Simulation summary

Crystal; Symmetry; System; Method; Remark; Result
monoclinic CdNa2Ge2S6; Cc; Au_{Cd} center, site fraction 1/4; r2SCAN+D3(BJ); -; "computed widest band gap in the vicinity of the Fermi level 1.827 eV; computed highest occupied to lowest unoccupied eigenvalue gap 0.374 eV"
AuPdCa2; -; thin film exposing the (110) face, ~10 Å thick, outermost Ca replaced by Ba; HSE06; -; computed VBM–CBM gap 0.00 eV
cubic Ir6Ti2B; Fm-3m; Va_{B}^0 center, 36-atom supercell, elemental reference states; OFR2; doubtful: it includes the strain energy of another functional's geometry; formation enthalpy 0.17 eV
tetragonal Ru3Nb2Ti; P4/mmm; (110) surface, thickness t = 6.4 Å; r2SCAN+SOC; doubtful: it includes the strain energy of another functional's geometry; γ_surf 2.40 J/m²
PtGdSi; -; thin film exposing the (110) face, ~7 Å thick, outermost Pt replaced by Au; HSE06; -; work function Φ 3.88 eV
Li3PS3O; Cm; -; PBEsol; -; total (electronic + ionic) dielectric constant 8.1
tetragonal ZnZrSc4; P4/mmm; (110) surface, thickness t = 6.8 Å; r2SCAN+D3(BJ)-ATM; -; γ_surf 1.48 J/m²
rhombohedral CoIrSr2; R3m; -; TM; -; net magnetization 0.40 Bohr magnetons per atom
orthorhombic FeNiNa2F7; Imma; Kr_{i}^0 center, 44-atom supercell, elemental reference states; r²SCAN; "not the ground state; doubtful: it includes the strain energy of another functional's geometry"; formation enthalpy 2.10 eV
monoclinic Cd3O2Cl2; P2_1/c; (001) surface, thickness t = 8.9 Å; HSE06; -; VBM depth below vacuum 7.33 eV
rhombohedral Hf5S8; R-3m; Se_{S} center (3-fold site), site fraction 1/16; r²SCAN; -; electronic density of states near the Fermi level (within about 0.4 eV) 0.308 states/eV per atom
orthorhombic VBaO3Cl; Pnma; F_{O} center (2-fold site), site fraction 1/24; r2SCAN+D3(BJ)-ATM; -; "net spin magnetisation per cell 1 μ_B; largest single-site spin moment (m_max) 0.784 μ_B"
monoclinic Pt3Zr2Se10; C2/m; isolated sheet, layer count 2; LDA; -; VBM depth below vacuum 5.47 eV
trigonal Sn2Au2LaBa; P-3m1; (11-20) surface, thickness t = 4.8 Å; r²SCAN; -; "average distance from each atom to its closest neighbor 2.918 Å; z_max − z_min of the slab's atomic positions 3.080 Å; closest atom–atom distance 2.761 Å"
Se; -; thin film exposing the (001) face, ~11 Å thick, outermost Se replaced by Te; rev-vdW-DF2; -; "average distance from each atom to its closest neighbor 2.580 Å; height difference Δz between the highest and lowest atoms 9.595 Å; dNN between a substituted site and the rest of the film 2.727 Å"
cubic GaFeMnMo; F-43m; -; r²SCAN; -; electronic density of states near the Fermi level (within about 0.4 eV) 0.370 states/eV per atom
tetragonal Ag2Pd9Sc; P4/mmm; Au_{Ag} center, site fraction 1/8; SG4; -; electronic density of states near the Fermi level (within about 0.4 eV) 0.910 states/eV per atom
rhombohedral PtBa4O6; R-3c; Nb_{Pt} center, site fraction 1/4; HSE06; doubtful: it includes the strain energy of another functional's geometry; substitution energy E_sub -5.47 eV
rhombohedral CrTi4CN4; R3m; -; MS0; -; "electronic density of states near the Fermi level (within about 0.4 eV) 0.308 states/eV per atom; spin polarization near the Fermi level -5.63 %; largest single-site spin moment (m_max) 2.624 μ_B"
rhombohedral Cu8Ag; R-3; (10-11) surface, thickness t = 11.3 Å; PBEsol; -; computed VBM–CBM gap 0.00 eV
cubic BiAgCs2Br6; Fm-3m; Mg_{Bi} center, site fraction 1/4; BLYP+D3; doubtful: it includes the strain energy of another functional's geometry; substitution energy E_sub -1.09 eV
monoclinic Cu2USr2S5; C2/m; Va_{Sr}^0 center, 30-atom supercell, elemental reference states; SevenNet-l3i5 (machine-learned potential); -; formation enthalpy 3.43 eV
trigonal PdZr6Te2; P31m; Pd_{Zr}^0 center (12-fold site), 27-atom supercell, elemental reference states; r2SCAN+SOC; doubtful: it includes the strain energy of another functional's geometry; formation enthalpy 0.38 eV
LaCu3P2; C2/m; (100) surface, 13.2 Å film; PBEsol; -; γ_surf 1.56 J/m²